Simulation summary

Ce3O4Br (Cmcm, No. 63) was studied in r²SCAN+U shifted to the HSE06 gap, where its direct absorption onset at α = 1 μm⁻¹ equals 3.22 eV, its calculated E_onset − E_g equals 0.37 eV, its direct absorption onset at α = 10 μm⁻¹ equals 6.49 eV, its absorption coefficient at 589 nm from direct transitions equals 0.00 per μm and its photovoltaic efficiency limit of a 0.5 μm film from direct optical transitions equals 3.0 %.
Within r²SCAN+rVV10 shifted to the HSE06 gap, RbK2MgCl5 (rubidium potassium magnesium chloride) (Immm, No. 71) is found to have a direct absorption onset at α = 1 μm⁻¹ of 6.34 eV, a calculated E_onset − E_g of 0.23 eV, a direct absorption onset at α = 10 μm⁻¹ of 7.23 eV, an absorption coefficient at 589 nm from direct transitions of 0.00 per μm and a photovoltaic efficiency limit of a 0.5 μm film from direct optical transitions of 0.0 %.
Within r²SCAN shifted to the HSE06 gap, Ca3Cu3(AsO4)4 (P21/c) is found to have a direct absorption onset at α = 1 μm⁻¹ of 4.09 eV, a calculated E_onset − E_g of 0.08 eV, a direct absorption onset at α = 10 μm⁻¹ of 4.13 eV, an absorption coefficient at 589 nm from direct transitions of 0.00 per μm and a photovoltaic efficiency limit of a 0.5 μm film from direct optical transitions of 0.0 %.
ordered Hg0.25Cd0.75Cl2 (R-3m, No. 166) was studied in r²SCAN+rVV10 shifted to the HSE06 gap, where its direct absorption onset at α = 1 μm⁻¹ equals 4.35 eV, its calculated E_onset − E_g equals 0.58 eV, its direct absorption onset at α = 10 μm⁻¹ equals 5.24 eV, its absorption coefficient at 589 nm from direct transitions equals 0.00 per μm and its photovoltaic efficiency limit of a 0.5 μm film from direct optical transitions equals 0.0 %.
Within r²SCAN+rVV10 shifted to the HSE06 gap, C11H16Ag4I4N4 (P2/c, No. 13) is found to have a direct absorption onset at α = 1 μm⁻¹ of 3.58 eV, a calculated E_onset − E_g of 0.02 eV, a direct absorption onset at α = 10 μm⁻¹ of 4.26 eV, an absorption coefficient at 589 nm from direct transitions of 0.00 per μm and a photovoltaic efficiency limit of a 0.5 μm film from direct optical transitions of 1.0 %.
Within r²SCAN+U shifted to the HSE06 gap, Ni5(SeO3)4Cl2 (P-1) is found to have a direct absorption onset at α = 1 μm⁻¹ of 4.53 eV, a calculated E_onset − E_g of 0.35 eV, a direct absorption onset at α = 10 μm⁻¹ of 5.19 eV, an absorption coefficient at 589 nm from direct transitions of 0.00 per μm and a photovoltaic efficiency limit of a 0.5 μm film from direct optical transitions of 0.0 %.
GeSbF5 (P1, No. 1) was studied in r²SCAN+rVV10 shifted to the HSE06 gap, where its direct absorption onset at α = 1 μm⁻¹ equals 5.63 eV, its calculated E_onset − E_g equals 0.00 eV, its direct absorption onset at α = 10 μm⁻¹ equals 5.82 eV, its absorption coefficient at 589 nm from direct transitions equals 0.00 per μm and its photovoltaic efficiency limit of a 0.5 μm film from direct optical transitions equals 0.0 %.
CdInBr2F (P21/m, No. 11) was studied in r²SCAN+rVV10 shifted to the HSE06 gap, where its direct absorption onset at α = 1 μm⁻¹ equals 3.49 eV, its calculated E_onset − E_g equals 0.36 eV, its direct absorption onset at α = 10 μm⁻¹ equals 3.91 eV, its absorption coefficient at 589 nm from direct transitions equals 0.00 per μm and its photovoltaic efficiency limit of a 0.5 μm film from direct optical transitions equals 1.1 %.
Li3CoO3 (lithium cobalt oxide) (P-1, No. 2) was studied in r²SCAN+U shifted to the HSE06 gap, where its direct absorption onset at α = 1 μm⁻¹ equals 3.47 eV, its calculated E_onset − E_g equals 0.13 eV, its direct absorption onset at α = 10 μm⁻¹ equals 3.98 eV, its absorption coefficient at 589 nm from direct transitions equals 0.00 per μm and its photovoltaic efficiency limit of a 0.5 μm film from direct optical transitions equals 1.3 %.
Within r²SCAN+rVV10 shifted to the HSE06 gap, C8H30N4O12P4 (P-1, No. 2) is found to have a direct absorption onset at α = 1 μm⁻¹ of 7.99 eV, a calculated E_onset − E_g of 0.36 eV, a direct absorption onset at α = 10 μm⁻¹ of 8.60 eV, an absorption coefficient at 589 nm from direct transitions of 0.00 per μm and a photovoltaic efficiency limit of a 0.5 μm film from direct optical transitions of 0.0 %.
Within r²SCAN shifted to the HSE06 gap, Na2Mn2S3 (sodium manganese sulfide) (C2/c, No. 15) is found to have a direct absorption onset at α = 1 μm⁻¹ of 3.59 eV, a calculated E_onset − E_g of 0.12 eV, a direct absorption onset at α = 10 μm⁻¹ of 3.88 eV, an absorption coefficient at 589 nm from direct transitions of 0.00 per μm and a photovoltaic efficiency limit of a 0.5 μm film from direct optical transitions of 0.9 %.
Within r²SCAN shifted to the HSE06 gap, Cd3(SeO3)2(SeO4) (P21, No. 4) is found to have a direct absorption onset at α = 1 μm⁻¹ of 5.13 eV, a calculated E_onset − E_g of 0.16 eV, a direct absorption onset at α = 10 μm⁻¹ of 5.47 eV, an absorption coefficient at 589 nm from direct transitions of 0.00 per μm and a photovoltaic efficiency limit of a 0.5 μm film from direct optical transitions of 0.0 %.
Within r²SCAN+rVV10 shifted to the HSE06 gap, MnN2O2 (P21/m, No. 11) is found to have a direct absorption onset at α = 1 μm⁻¹ of 4.00 eV, a calculated E_onset − E_g of 0.10 eV, a direct absorption onset at α = 10 μm⁻¹ of 4.29 eV, an absorption coefficient at 589 nm from direct transitions of 0.00 per μm and a photovoltaic efficiency limit of a 0.5 μm film from direct optical transitions of 0.0 %.
La6Al2SiS14 (P3) was studied in r²SCAN shifted to the HSE06 gap, where its direct absorption onset at α = 1 μm⁻¹ equals 3.29 eV, its calculated E_onset − E_g equals 0.36 eV, its direct absorption onset at α = 10 μm⁻¹ equals 3.82 eV, its absorption coefficient at 589 nm from direct transitions equals 0.00 per μm and its photovoltaic efficiency limit of a 0.5 μm film from direct optical transitions equals 2.1 %.
Within r²SCAN shifted to the HSE06 gap + spin-orbit coupling, Cs2Pa3ReO12 (cesium protactinium rhenium oxide) (R-3m, No. 166) is found to have a direct absorption onset at α = 1 μm⁻¹ of 3.11 eV, a calculated E_onset − E_g of 0.07 eV, a direct absorption onset at α = 10 μm⁻¹ of 3.86 eV, an absorption coefficient at 589 nm from direct transitions of 0.00 per μm and a photovoltaic efficiency limit of a 0.5 μm film from direct optical transitions of 3.2 %.
Within r²SCAN shifted to the HSE06 gap, BaPb3Br4F4 (P4mm, No. 99) is found to have a direct absorption onset at α = 1 μm⁻¹ of 4.71 eV, a calculated E_onset − E_g of 0.80 eV, a direct absorption onset at α = 10 μm⁻¹ of 4.87 eV, an absorption coefficient at 589 nm from direct transitions of 0.00 per μm and a photovoltaic efficiency limit of a 0.5 μm film from direct optical transitions of 0.0 %.